Simulation summary

| Formula | Symmetry | Case | Method | Result |
|---|---|---|---|---|
| AgZnGaS3 | I-42d | - | HSE06, of the electrons alone, at long wavelengths | birefringence Δn 0.031; optical refractive index 2.360 |
| Y2Te3 (yttrium sesquitelluride) | Fddd, No. 70 | - | an independent-particle absorption spectrum (r²SCAN, shifted to HSE06's gap) | calculated blueshift of the optical absorption onset from the electronic band gap 0.85 eV |
| CuTi2O2(PO4)2 | P21/c | - | r²SCAN+U | Λ_50 (r2SCAN+U phonon BTE, 300 K) 10.0 nm; r2SCAN+U BTE 4ph share of heat-carrying phonon scattering at T = 300 K 19.3 % |
| pseudowollastonite-type barium germanate | - | (10-1) surface | r2SCAN | ionization energy 6.18 eV |
| grattarolaite (Fe3O3(PO4)) | R3m | - | r2SCAN | phonon MFP at 50% of cumulative κ_L at 300 K from the Boltzmann transport equation with r2SCAN 20.1 nm; 4ph scattering rate Γ_4ph normalised by the total rate for heat-carrying modes at 300 K (BTE with r2SCAN force constants) 29.0 % |
| apatite-type Sr5(AsO4)3F | - | - | r2SCAN | B_0 76 GPa |
| K2TlGdI6 | P21/c, No. 14 | - | a symmetry test for piezoelectricity | (e31,f²/ε)_max 0.0 GPa; hydrostatic charge constant (d_h) 0.0 pC/N; max. piezoelectric shear coefficient d_shear 0.0 pC/N; highest piezoelectric coupling k² for thickness-shear vibration 0.0 % |
| ordered Zr4.5Ti0.5In | Pmmm, No. 47 | - | PBEsol | modulus of rigidity 35 GPa; Young modulus 95 GPa |
| Sr4LaTe5 | I4/mmm, No. 139 | - | r²SCAN+rVV10 | net spin moment 0.00 μ_B/atom |
| TlPd2S3 | P-3m1 | - | r2SCAN | calculated band gap 0.72 eV |
| Ag7Al3 | Amm2 | (151) surface | r2SCAN | surface energy γ 1.04 J/m² |
| SrTi(AsO4)2 | C2/m | - | HSE06, on the structure from r²SCAN, of the electrons alone, at long wavelengths | optical birefringence from the HSE06 hybrid functional 0.068; HSE06 refractive index 1.824 |